Calculated properties

The reaction PH3(g) + H* → PH2* + H2(g) (exchange with a surface group; the two bonds swap partners) at a surface Si atom on hydrogen-passivated silicon (001) 2×1 surface at −3.0% strain parallel to the surface (surface supercell of 2.22 nm²) was studied in ωB97M-V//r2SCAN+rVV10 (remark: not checked against measurements), where its adsorption energy before reaction (negative if bound) equals -0.23 eV, its reaction energy (from the separated reactants to the separated products) equals -0.21 eV, its reaction energy (from the separated reactants to the adsorbed products, before desorption) equals -0.25 eV and its desorption energy of the gaseous product equals 0.03 eV.
The reaction O-WF5* + NH3 → O-WF4(NH2)* + HF (co-reactant's ligand exchange; following O-H* + WF6 → O-WF5* + HF; the grafted W is bonded to one O of the surface) on α-cristobalite SiO2(101) with single silanols (one OH per surface Si) at 4.9 per nm² (surface supercell of 1.63 nm²) was studied in ωB97M-V//r2SCAN+rVV10 (remark: not checked against measurements), where its adsorption energy before reaction (negative if bound) equals -0.81 eV and its reaction energy (from the separated reactants to the separated products, at the best site found) equals 0.27 eV.